{"compound": "CsAg intermetallic", "space_group": "Pm-3m", "method": "r²SCAN", "shear modulus [GPa]": 5.7, "Young's modulus [GPa]": 14}
{"compound": "Zn₂AlO₆As", "space_group": "P2₁/m", "method": "r2SCAN+rVV10", "magnetic moment [μB/atom]": 0.00}
{"compound": "Ni₆Pd₈In intermetallic", "space_group": "Cmmm", "method": "r²SCAN", "volume [Å³/atom]": 13.5}
{"compound": "PON", "space_group": "C2", "method": "r²SCAN", "computed least direct gap [eV]": 4.20}
{"compound": "SrYPd₂Bi₃ intermetallic", "space_group": "Pmm2", "method": "r²SCAN", "density [g/cm³]": 8.70, "energy above competing phases [meV/atom]": 63, "cohesive energy [eV/atom]": 3.76, "states at Fermi level [per eV per atom]": 0.41}
{"compound": "Si₂N₃H (silicon nitride imide)", "space_group": "P6₃/m", "method": "DD-RSH-CAM", "computed excess of the least direct gap over the band gap by DD-RSH-CAM [eV]": 0.00}
{"compound": "Ti4GeN2", "space_group": "Cmcm", "method": "r²SCAN", "density [g/cm³]": 5.63, "energy above competing phases [meV/atom]": 46, "cohesive energy [eV/atom]": 6.01, "states at Fermi level [per eV per atom]": 0.46}
{"compound": "Y2CuFeO5", "space_group": "Pnma", "method": "r2SCAN+U", "gain of a spin spiral over the lowest collinear order [meV per magnetic atom]": 4.1, "period of the spin spiral [Å]": 14, "angle from collinear of the spiral's nearest spins that turn [°]": 86, "twist of the spin spiral [° per nm]": 266}